{"formula": "triclinic Li4V3OF11", "sg": "No. 1", "xc": "derived from the RPA on the spins' coupling (on r2SCAN+U's orbitals)", "remark": "too small to rank the orders", "lead of the best antiparallel order over parallel spins by the RPA [meV per magnetic atom]": 1.7}